Computed values

[DFT (LDA)] HfWN2 (space group P-6m2, no. 187), (11-20)-oriented surface, t_film = 7.3 Å: average distance from each atom to its closest neighbor = 2.091 Å, distance between the top and bottom atomic planes of the slab = 5.945 Å, shortest interatomic distance d_min = 1.981 Å
[DFT (LDA)] corderoite (Hg3S2Cl2) (space group I213), Se substituting for Cl, 12.5% Se: computed widest DOS gap near the Fermi level EF = 0.928 eV, computed electronic gap between occupied and empty levels = 0.311 eV [measured: undoped Hg3S2Cl2 (I213): band gap = 2.56 eV (indirect)]
[DFT-PBEsol] orthorhombic RhGe, (100)-oriented surface, t_film = 11.3 Å: electronic density of states near the Fermi level (within about 0.2 eV) = 0.600 states/eV per atom
[rSCAN] CdI2-type HfSe2, sheet, number of layers: 2: computed E_gap = 0.73 eV [measured: bulk HfSe2 (P-3m1): band gap = 1.1 eV]
[DFT (LDA)] MnZn (space group Pm-3m, no. 221), (110)-oriented surface, t_film = 17.0 Å (remark: not the ground state): magnetic moment per atom = 1.41 Bohr magnetons per atom
[PET-OMat-S (machine-learned potential)] orthorhombic MgSiN2, (100)-oriented surface, t_film = 5.3 Å: specific surface energy = 1.69 J/m^2
[HSE06+D3(BJ)] Bi3SbO2S4, sheet (remark: doubtful): ionization potential = 5.98 eV
[SCAN] TaNbC (space group P3m1, no. 156), P-on-C substitution, 1 out of 9: electronic density of states near the Fermi level (within about 0.4 eV) = 0.354 states/eV per atom